{"formula": "1:2 ordered perovskite Ba3MgNb2O9(01-11) with a rhombohedral NaYS2(10-14) overlayer", "xc": "r²SCAN+rVV10 with HSE06 band edges", "barrier height for holes going from the film to the substrate [eV]": 1.97, "barrier height for electrons going from the substrate to the film [eV]": 0.89}
{"formula": "chalcopyrite MgGeP2(101) with a tetragonal AgGaS2(101) overlayer, lattice match 2", "xc": "DFT-HSE06", "remark": "this method missed its lab check", "barrier height for holes going from the film to the substrate [eV]": -0.47, "barrier height for electrons going from the substrate to the film [eV]": -0.27}
{"formula": "stannite-type Ag2ZnSnS4(001) with a B3 BeTe(110) overlayer", "xc": "r²SCAN+rVV10 with HSE06 band edges", "barrier height for holes going from the film to the substrate [eV]": -0.56, "barrier height for electrons going from the substrate to the film [eV]": 0.50}
{"formula": "orthorhombic SnWO4(010) with an orthorhombic Sr2Ge(001) overlayer", "xc": "r²SCAN+rVV10 with HSE06 band edges", "barrier height for holes going from the film to the substrate [eV]": 1.60, "barrier height for electrons going from the substrate to the film [eV]": 0.61}